Task: estimate the HSE06 result for a sheet of MoSeTe (two layers, parallel, Se over a hollow) (remark: doubtful).
Answer: CBM depth below vacuum 3.32 eV

Q: What does PBE give for Cu$_{3}$Ni$_{2}$Ir (P3m1, no. 156)?
A: The density ρ is 11.23 g/cm3, the mean NN distance is 2.545 Å, the length of lattice vector a is 2.606 Å, the lattice constant c is 12.58 Å and the avg. distance from Ni to its 12 NNs is 2.577 Å.

Task: estimate the PBEsol result for 4H-Au (P63/mmc) (remark: doubtful).
Answer: density of electronic states g(E) within roughly 0.4 eV on either side of the Fermi level 0.289 states/eV per atom

Q: What does MACE-MPA-0 (machine-learned potential) give for Ru$_{2}$TaTi (P4/mmm, no. 123)?
A: The ΔE$_{f}$ is -0.56 eV/atom.